r²SCAN+rVV10 gives a C atom (in a molecule with no bond to the surface; bonded to 3 C and Hf; one of 2 alike) of intact adsorbed Hf(MeCp)2Me(OMe) on α-cristobalite SiO2(101) with 4.9 single silanols per nm² (coverage 0.61 per nm²) a min. C-C bond distance of 1.41 Å, a maximum bond distance r_max(C–C) of 1.49 Å, a bond length d(C-Hf) of 2.59 Å and a height relative to the topmost heavy atom of the surface before adsorption of 3.8 Å.

r²SCAN+rVV10 predicts that a C atom (in C5H9O2; bonded to 2 C and O) of reacted acetylacetone (enol) (turned into C5H9O2 (with H from the slab, on Si)) on H-terminated Si(110) (one H per top-layer Si atom) (surface concentration Γ = 0.80 nm⁻²) (remark: other products may be lower) has a min. C-C bond distance of 1.34 Å, a maximum bond distance r_max(C–C) of 1.49 Å, a bond length d(C-O) of 1.36 Å and a height relative to the topmost heavy atom of the surface before adsorption of 3.5 Å.